Task: estimate the HSE06 result for an As vacancy near the interface of Al2O3 on As-terminated GaAs(001) (3.6 Å into the GaAs from interface 1, the upper As-terminated (001) face of GaAs against Al2O3, at a site bonded to 4 Ga) (remark: one site in one model; a metastable level; the defect moves or rebonds away from this site; not converged with the cell's size; this method missed its lab check).
Answer: 0/-1 CTL relative to the GaAs VBM 0.48 eV, trap level (0/-1) below EC of GaAs 0.76 eV, (0/-1) charge transition level above the a-Al2O3 VBM 4.44 eV, conduction band minimum of amorphous Al2O3 minus the (0/-1) charge transition level 0.99 eV, -2/-3 CTL relative to the GaAs VBM 0.96 eV and trap level (-2/-3) below EC of GaAs 0.29 eV